DFT results

When PbSbS₂Br [C2/m] (under uniaxial strain of +2% in the [100] direction) is calculated with r2SCAN+rVV10, the hole conductivity effective mass (directional harmonic mean) is 0.975 m₀, the ΔE vs. the undeformed cell is 1.372 meV atom⁻¹ and the uniaxial stress (+ tensile, − compressive) is 0.788 GPa.
We ran r2SCAN on CoNi₂Si₆ [Immm] (under uniaxial strain of +1% in the [010] direction) and found that its distance from cobalt to the furthest atom in its first coordination sphere is 2.305 Å and its avg. transverse strain εT is -0.382 %.
When In₄NPAs₂ [Cm] is calculated with PBE+D3(BJ) (remark: doubtful: it includes the strain energy of another functional's geometry), the E_f is -0.01 eV/atom.
We ran PET-OMat-S (machine-learned potential) on Mg3NH3 [Pm-3m] and found that its E_f is -0.46 eV/atom.
When Ru₄Rh [I4/mmm] is calculated with PBE, the a is 2.692 Å, the c lattice constant is 19.13 Å, the mass density is 12.15 g/cm³ and the average nearest-neighbor distance is 2.662 Å.
We ran r2SCAN+rVV10 on cubic GeTe [Fm-3m] (remark: doubtful: the gap is so narrow that the bands may be crossed or inverted) and found that its calculated smallest direct gap is 0.042 eV.
When trimanganese tellurate (Mn₃TeO₆) [R3̄] (-1% isotropic strain within the (0001) plane) is calculated with PBE (remark: not the ground state), the (0001) out-of-plane strain is 1.078 %.
When Ag₃Cu₃Sn₂ [Pmm2] (+1.5% isotropic strain within the (001) plane) is calculated with PW91, the density of states within about 0.2 eV of the Fermi energy is 0.251 states/eV per atom.
When PbSiAs₂ [R3m] (at 1.5 GPa) is calculated with rev-vdW-DF2, the atomic volume is 27.7 Å^3/atom.
We ran PET-OMAD-S (machine-learned potential) on Ag₂CuSn [C2/m] (at 0.5 GPa) and found that its atomic volume is 17.2 Å^3/atom.
When MnFeNi₂ [Imm2] ((100) plane strained biaxially by +1%, remaining dimensions unchanged) is calculated with PBEsol, the magnetic moment is 0.00 μB/atom.
When epsilon-Fe2N-type tungsten hemicarbide is calculated with MACE-MPA-0 (machine-learned potential), the E_f is -0.08 eV/atom. Measurements on W2C (hexagonal) find a formation enthalpy of -26.4 kJ/mol, or -0.0912 eV/atom (298 K).